Simulation summary

Compound & Space group & Case & Functional & E_form [eV] \\
\hline
GaBAsSb & #160 & neutral As antisite on the Sb site (As_Sb), 28-atom supercell, referenced to the pure elements & DFT-LDA & -0.03 \\
Ir3SnO8 & P2/m & neutral Sn-on-Ir antisite (site 2 of 2), 24-atom cell, from the pure elements & MACE-MPA-0 (machine-learned potential) & -2.28 \\